Simulation summary

Sr₂CuAg₃Te₄ [C222, no. 21]
functional: PBEsol
conduction-band effective mass: 0.23 m₀